First-principles data

formula	case	functional	remark	relative energy of the initial state (zero: separated neutral dangling bond and HF gas molecule) [eV]	TS energy referenced to the separated reactants, neutral dangling bond and gas-phase HF [eV]	relative energy of the final state (zero: separated neutral dangling bond and HF gas molecule) [eV]
SiO2/Si0.75Ge0.25(110) interface with the Si0.75Ge0.25 strained to Si	Si dangling bond (backed by three Si, a centre of the Pb family) near the interface, 0.7 Å into the Si0.75Ge0.25 from interface 2, total charge 0, reaction: Si• + HF → Si-F + H	r2SCAN+rVV10	one path at one site in one model; the released atom ends up bonded, not free; not checked against measurements	0.10	1.04	-0.17